Calculated properties

1. Nb2MoN3 (space group Cmcm): DFT-LDA mean density of states in a window of roughly ±0.4 eV centred on E_F 0.321 states/eV per atom
2. Si₂CGe (space group P3m1, No. 156), gallium dopant on a silicon site (next to 4 C), dopant: Ga, 6.25%: GGA-PBE (remark: doubtful) mean density of states in a window of roughly ±0.4 eV centred on E_F 0.115 states/eV per atom
3. Nb₂Ti₃CN₄ (space group Cm, No. 8), tantalum dopant on a niobium site (next to 2 C and 4 N), dopant: Ta, 16.7%: r2SCAN meta-GGA mean density of states in a window of roughly ±0.4 eV centred on E_F 0.387 states/eV per atom
4. SnCuAg₂ (space group Pmm2, No. 25): r2SCAN meta-GGA mean density of states in a window of roughly ±0.4 eV centred on E_F 0.262 states/eV per atom